First-principles data

r²SCAN+rVV10 run on α-cristobalite SiO2(101) with 4.9 single silanols per nm², band of the Si-O stretch of OH bonded to Si (2 modes per cell) at the reacting site after the step O-HfBr3* + NH3 → O-HfBr2(NH2)* + HBr (earlier: HfBr4 binds at O-H and loses Br as HBr), 1.6 nm² cell (remark: such values missed their lab check in r2SCAN+rVV10; the product may have lower forms) finished: harmonic band position averaged over modes with intensities as weights = 973 cm-1, ν̃_harm with H replaced by ²H = 964 cm-1
HSE06 + one-dimensional multiphonon theory run on magnesium oxide, Ag-for-Mg substitution, N↑ − N↓ equivalent to 1 μB at q = +2 and 2 μB at q = +1 (remark: the carrier changes its orbital on the way; other routes probably dominate; depends on where the coupling is taken; such values missed their lab check badly, and real capture can be far faster) finished: hole capture cross section by direct multiphonon emission at 300 K for the defect in charge state +1 = 4.7e-23 cm², hole capture cross section by direct multiphonon emission at 150 K for the defect in charge state +1 = 3.1e-24 cm², hole capture cross section by direct multiphonon emission at 450 K for the defect in charge state +1 = 2.4e-22 cm², direct multiphonon hole capture coefficient at 300 K for the defect in charge state +1 = 3.6e-16 cm³/s, thermal activation energy of σ_p near 300 K, hole capture by the defect in charge state +1 = 0.11 eV
HISS run on interstitial H atom near the interface of Al₀.₅Ga₀.₅N strained in-plane to GaN(0001), in the GaN layer, 2.7 Å from its Ga-polar (0001) boundary with Al₀.₅Ga₀.₅N (interface 1), +1 state bonded to 1 N, -1 state to 3 Ga (remark: one site in one model; one charge is only metastable; its depth differs with its charge; the same calculation in HSE06 missed its lab check) finished: defect transition level (+1/0) above E_V of GaN = 4.34 eV
r2SCAN run on low-density amorphous InGaZnO₄ (4.75 g/cm³), O atom (bonded to 1 Ga and 2 Zn; 3.96 Å from the defect) at interstitial H (charge -1; as a hydroxyl; nearest metals In at 2.5 Å, Zn at 2.7 Å, Zn at 2.7 Å, In at 3.6 Å and Ga at 3.6 Å) (remark: such values missed their lab check; a learned potential made the glass; metals trap two of the electrons, and in HSE06 such forms are almost never as stable as charge +1) finished: ¹⁷O quadrupole coupling C_Q (eQV_zz/h) = 4.48 MHz, quadrupolar asymmetry parameter η_Q = 0.56
ωB97M-V/SMD//B3LYP-D4 with no outer waters run on the aqueous conversion of [Co(C7H6N2)(OH)(H2O)3]⁺ (trigonal bipyramidal, quartet, ligand bound by 1 ring N, protonated at ring N) to [Co(C7H6N2)(OH)(H2O)2]⁺ (tetrahedral, quartet, ligand bound by 1 ring N, protonated at ring N), balanced by liquid water; ligand, in any protonation state: benzimidazole (remark: not checked against measurements) finished: ΔG°(25 °C) = 2.7 kJ mol⁻¹
HSE06 run on ScAl7N8 (Cm), Pd on Sc's site, an ordered alloy finished: zero-phonon line for hole capture in charge state -1 = 2.73 eV, reorganization energy for hole capture by the q = -1 defect = 0.55 eV, ⟨ħω⟩ (h⁺ capture, initial q = -1) = 81 meV, lower bound on the HR factor for hole capture at charge -1 = 6.9, classical hole capture barrier (q = -1) = 2.13 eV, peak emission energy E_em for hole capture at charge -1 (if radiative) = 2.18 eV
r²SCAN+rVV10 run on bare rutile TiO2(110), reaction H2S → SH* + H* (dissociative adsorption), 1.15 nm² cell (remark: not checked against measurements; sensitive to the slab's thickness) finished: energy of adsorption before reaction, with negative values for bound states = -0.82 eV, reaction energy ΔE, separated reactants → product = -1.01 eV
DD-RSH-CAM run on Zn4SeS3 (P-43m), B on S's site, an ordered alloy (remark: an unsure finite-size correction) finished: (5+/3+) CTL above the VBM = 0.57 eV, (5+/3+) CTL below the CBM = 3.14 eV